Computed values

[DFT-PBEsol] H3CuZnO3Cl (space group P21/m), neutral H interstitial, 36-atom cell, from the pure elements (remark: doubtful): E_form = -0.01 eV
[DFT-PBEsol] ZnCd4SeS4 (space group No. 1): hole effective mass (harmonic mean over directions) = 0.279 mₑ, median energy of optical excitations = 5.377 eV, ΔE_mix vs. I-4 ZnCd4Se5 and I-4 ZnCd4S5 = 2.389 meV/atom